Calculated properties

PBEsol ΔSCF on r2SCAN+rVV10 geometries predicts that a C atom (in C6H14NSi; bonded to H, N and 2 C; one of 2 alike) of reacted SiH3(NiPr2) (split into C6H14NSi (on N and Si), H (on Si) and 2 × H (on N)) on pristine β-Si3N4(0001) (coverage 0.67 per nm²) (remark: not checked against measurements; the surface is metastable, as it has a lower form; other products may be lower) has a core-level C 1s binding-energy shift (relative to C bonded to H, N and 2 C in gaseous SiH3(NiPr2)) of -0.26 eV. r2SCAN ΔSCF on r2SCAN+rVV10 geometries gives a C atom (bonded to 3 F and C; one of 2 alike) of intact adsorbed hexafluoroacetylacetone (enol) on amorphous Al2O3 with 7.2 F per nm² (coverage 0.90 per nm²) (remark: not checked against measurements; one small patch, and a learned potential made the glass; the surface is metastable, as it has a lower form) a C 1s core-level shift relative to C bonded to 3 F and C in gas-phase Hhfac, averaged over 2 such atoms of 0.08 eV, an initial-state part of the C 1s shift (relative to C bonded to 3 F and C in gaseous Hhfac, a mean over 2 such atoms) of 0.87 eV and a final-state (screening) part of the C 1s shift (relative to C bonded to 3 F and C in gaseous Hhfac, a mean over 2 such atoms) of -0.79 eV. RPBE ΔSCF on r2SCAN+rVV10 geometries gives a C atom (bonded to 3 H and C; C-C 1.51 Å) of intact adsorbed Hf(NEtMe)4 on (110) surface of molybdenum with a 2×1 superstructure of oxygen in threefold hollows at half-monolayer coverage (coverage 0.55 per nm²) (remark: not checked against measurements; at best metastable, as a reacted form is lower) a core-level C 1s binding-energy shift (relative to C bonded to 3 H and C in gaseous Hf(NEtMe)4, after adding the adsorbate-free surface's work function) of -0.95 eV. r2SCAN ΔSCF on r2SCAN+rVV10 geometries predicts that a C atom (in C14H17Ru; bonded to 2 H and C, and to 2 Ru of the surface) of the adsorbed product of the step Ru(EtCp)2 → C14H17Ru* + H* (Ru(EtCp)2 dissociates at a C-H bond of an ethyl's CH3) on bare Ru(0001) surface (coverage 0.99 per nm²) (remark: not checked against measurements; the product may have lower forms) has a core-level C 1s binding-energy shift (relative to C bonded to H, 2 C and Ru in gaseous Ru(EtCp)2, the lower in binding energy of 2 such, after adding the adsorbate-free surface's work function) of -0.47 eV, an initial-state part of the C 1s shift (relative to C bonded to H, 2 C and Ru in gaseous Ru(EtCp)2, the lower in binding energy of 2 such, after adding the adsorbate-free surface's work function) of 2.04 eV and a final-state (screening) part of the C 1s shift (relative to C bonded to H, 2 C and Ru in gaseous Ru(EtCp)2, the lower in binding energy of 2 such, after adding the adsorbate-free surface's work function) of -2.51 eV. r2SCAN ΔSCF on r2SCAN+rVV10 geometries gives a C atom (in CH5O3Si; bonded to 3 H and Si) of the adsorbed product of the step O-SiH2Me* + O3 → O-SiHMe(OOOH)* (earlier: SiH3Me binds at O-H and loses H as H2) on (101) surface of α-cristobalite SiO2 with a single-silanol density of 4.9 nm⁻² (coverage 0.61 per nm²) (remark: not checked against measurements; the product may have lower forms) a core-level C 1s binding-energy shift (relative to C bonded to 3 H and Si in gaseous SiH3Me) of -0.53 eV, an initial-state part of the C 1s shift (relative to C bonded to 3 H and Si in gaseous SiH3Me) of 0.24 eV and a final-state (screening) part of the C 1s shift (relative to C bonded to 3 H and Si in gaseous SiH3Me) of -0.77 eV. HSE06 ΔSCF on r2SCAN+rVV10 geometries gives a C atom (in C10H30N5Ta; bonded to 3 H and N; one of 10 alike) of reacted Ta(NMe2)5 (split into C8H24N4Ta (on Hf and O) and C2H6N (on Hf)) on clean m-HfO2(001) (coverage 0.95 per nm²) (remark: not checked against measurements; the surface is metastable, as it has a lower form; includes a rearrangement of the slab; other products may be lower) a C 1s core-level shift referenced to C with 3 H neighbours and one N neighbour in Ta(NMe2)5 vapour of -0.08 eV. RPBE ΔSCF on r2SCAN+rVV10 geometries predicts that a C atom (bonded to 3 H and N; one of 4 alike) of intact adsorbed Hf(NEtMe)4 on bare Cu(111) surface (coverage 0.67 per nm²) (remark: not checked against measurements) has a core-level C 1s binding-energy shift (relative to C bonded to 3 H and N in gaseous Hf(NEtMe)4, a mean over 4 such atoms, after adding the adsorbate-free surface's work function) of -0.78 eV. HSE06 ΔSCF on r2SCAN+rVV10 geometries gives a C atom (in C4H10Al; bonded to 2 H, C and Al) of reacted AlEt3 (split into C4H10Al (on Ga and O) and C2H5 (on Ga)) on pristine β-Ga2O3(010) (coverage 0.73 per nm²) (remark: not checked against measurements; the surface is metastable, as it has a lower form; other products may be lower) a C 1s core-level shift vs. C bonded to 2 H, C and Al in gas-phase Al(C2H5)3 of 0.09 eV. PBEsol ΔSCF on r2SCAN+rVV10 geometries gives a C atom (in C2H5Zn; bonded to 3 H and C) of the adsorbed product of the step ZnEt2 → ZnEt* + Et* on clean rutile TiO2(110) (coverage 0.87 per nm²) (remark: not checked against measurements; the product may have lower forms) a C 1s CLS referenced to C bonded to 3 H and C in the free ZnEt2 molecule of -0.32 eV. HSE06 ΔSCF on r2SCAN geometries predicts that a F dopant on a C site adjacent to a Ga dopant on a Si site (F_C–Ga_Si) in 4H-CSi (4H polytype, charge +2, on the Si site with 4 C at 1.89 to 1.90 Å and the C site with 4 Si at 1.89 Å, atom: C with 3 Si at 1.85 to 1.88 Å and 1 Ga at 1.93 Å, 1.9 Å from the defect) (remark: such values missed their lab check) has a C 1s XPS chemical shift vs. the equivalent site in the defect-free crystal of 0.44 eV and a C 1s BE shift referenced to the mean over C sites in the pristine host of 0.46 eV. HSE06 ΔSCF gives a C atom (bonded to 1 C at 1.31 Å and 2 Si at 1.83 Å; bonded to the added C; 6.0 Å into the 4H-SiC from the interface at the Si face (0001) of 4H-SiC) at interstitial C (charge +1; spin moment 1 μB; 6.8 Å into the 4H-SiC from the interface at the Si face (0001) of 4H-SiC) in a stack of SiO2 on the polar faces of 4H-SiC (remark: atoms' shifts narrowly missed their lab check; one small model of the interface; the mean of any spin-split line) a C 1s core-level shift (CLS) referenced to the same atom in the defect-free cell of 0.99 eV. HSE06 ΔSCF on r2SCAN+rVV10 geometries predicts that a C atom (in C2H5; bonded to 3 H and C) of the adsorbed product of the step ZnEt2 → ZnEt* + Et* on bare (10-10) face of AlN (coverage 1.08 per nm²) (remark: not checked against measurements; the product may have lower forms) has a C 1s CLS referenced to C bonded to 3 H and C in the free ZnEt2 molecule of -0.84 eV.